## Si at the symmetric Σ9 (221)[1-10] tilt GB in Rh (fcc), with 1.15 solute atoms per square nanometre
GGA-PBEsol results
remark: the same calculation in r2SCAN missed its lab check
ΔE_seg of the lowest-energy segregation site vs. the most stable bulk Rh site (negative = favourable): -0.56 eV

## O diffusion along the coincidence interface of Rh(111) with two sheets of graphene, lattice-matched at 13:16 surface cells with a 13.9° twist, mismatch strain of -1.6% and -1.6% taken up by graphene
rev-vdW-DF2 results
remark: the same calculation in r2SCAN missed its lab check; an idealized interface
segregation energy relative to the most stable site in bulk Rh (negative = favourable): -2.97 eV

## O diffusion along the coincidence interface of Rh(111) with Ta-terminated WC-type TaN(0001), 16:13 heterointerface supercell, azimuthal angle 13.9°, misfit strain of 1.5% and 1.5% accommodated in TaN
RPBE results
remark: the same calculation in r2SCAN missed its lab check; an idealized interface
segregation energy relative to the most stable site in bulk Rh (negative = favourable): -3.55 eV

## C diffusion along the coincidence interface of Rh(111) with O-terminated α-quartz SiO2(0001), 13:4 heterointerface supercell, azimuthal angle 13.9°, misfit strain of -1.5% and -1.5% accommodated in SiO₂
r²SCAN results
remark: this method missed its lab check; an idealized interface
segregation energy relative to the most stable site in bulk Rh (negative = favourable): -0.81 eV

## C diffusion along the coincidence interface of Rh(111) with Al-terminated α-Al2O3(0001), matched at 3:1 surface cells, rotated by 30°, Al2O3 strained by -2.2% and -2.2%
RPBE results
remark: the same calculation in r2SCAN missed its lab check; an idealized interface; the cell's two interfaces act on each other across the thin layer
segregation energy relative to the most stable site in bulk Rh (negative = favourable): 0.13 eV